DFT results

formula, space group, theory, result
hexagonal ScAu5, "P-62m, No. 189", HSE06, heat of formation -0.40 eV/atom
tetragonal BaSr2Hf3O9, "P4/mmm, No. 123", mBEEF, CBM effective mass 0.51 m_0